AlN, lithium-zinc pair (Li_{Al}–Zn_{Al}), charge 0, spin 3/2, about Cs symmetry, nucleus: Al with 4 N at 1.86 to 1.89 Å, 3.82 Å from the atom with the most spin, mean of 2 alike; r2SCAN on HSE06 geometries; ²⁷Al nuclear quadrupole coupling constant (NQCC): 2.30 MHz; N↑ − N↓ in the atom's Voronoi cell: -0.002 electrons
sapphire (Al2O3), calcium-calcium pair (Ca_{Al}–Ca_{Al}), charge -1, spin 1/2, about C1 symmetry, nucleus: Al with 6 O at 1.85 to 1.98 Å, 2.76 Å from the atom with the most spin; PBEsol on HSE06 geometries; ²⁷Al nuclear quadrupole coupling constant (NQCC): -2.85 MHz; N↑ − N↓ in the atom's Voronoi cell: -0.003 electrons